Simulation summary

C diffusion along the coincidence interface of Ir(111) with Si-terminated 3C-SiC(111), 4:3 coincidence cell, rotation angle 30°, SiC strained by 1.9% and 1.9% by DFT-PBEsol (remark: the same calculation in r2SCAN missed its lab check; an idealized interface) -> Em(C_i) along [-101] 1.42 eV, Em(C_i) along [1-21] 1.42 eV
diffusion of C along the Σ9 (221)[1-10] symmetric tilt grain boundary of fcc Au by DFT-PBEsol (remark: the same calculation in r2SCAN missed its lab check) -> Em(C_i) along [1-10] 0.41 eV, Em(C_i) along [11-4] 0.77 eV
C diffusion along the coincidence interface of Rh(111) with two sheets of graphene, 13:16 surface unit cell match, twist angle 13.9°, graphene strain -1.6% and -1.6% by r2SCAN+rVV10 (remark: the same calculation in r2SCAN missed its lab check; an idealized interface) -> Em(C_i) along [-101] 0.81 eV, Em(C_i) along [1-21] 0.81 eV
C diffusion along the Σ3 (112)[1-10] symmetric tilt grain boundary in fcc Cu by DFT (r2SCAN) (remark: this method missed its lab check) -> Em(C_i) along [1-10] 0.54 eV, Em(C_i) along [11-1] 1.35 eV
carbon diffusion along the (10-11)[1-210] symmetric tilt grain boundary in hexagonal close-packed ruthenium by DFT (r2SCAN) (remark: this method missed its lab check) -> Em(C_i) along [1-210] 1.01 eV, Em(C_i) along [10-1-2] 1.87 eV